Simulation summary

v2-sregTM gives a 2D sheet of AuAsTe (No. 29) (thickness of 2 layers) a calculated direct band gap of 0.679 eV.
DFT (LDA) predicts that neutral antisite silicon on the tin sublattice (Si_Sn) in SnGeSi (No. 164) (24 atoms per supercell) has an electronic density of states near the Fermi level (within about 0.4 eV) of 0.196 states/eV per atom.
MACE-MPA-0 (machine-learned potential) gives Mo substituting for Nb (3-fold site) in NbN (P-62m) (1 in 18) a substitution energy E_sub of 1.03 eV.
DFT (LDA) gives neutral antisite calcium on the bismuth sublattice (Ca_Bi) in Ca₅Bi₃ (No. 193) (32 atoms per supercell) an electronic density of states near the Fermi level (within about 0.4 eV) of 0.422 states/eV per atom.
SevenNet-0 (machine-learned potential) predicts that the (110) surface of La₂OSe₂ (No. 36) (16.1 Å thick) has a γ_surf of 0.72 J m⁻².
rVV10 predicts that a rhenium dopant on a hafnium site (Re_Hf) in CdI2-type HfS₂ (site fraction 1/9) has a substitution energy E_sub of 4.69 eV.
HSEsol predicts that Mg4Sn3 (Immm) has an electronic density of states near the Fermi level (within about 0.2 eV) of 0.345 states/eV per atom.
HISS gives the (110) surface of Nb₅Pd₄Au (No. 123) (7.9 Å thick) a workfunction of 4.12 eV.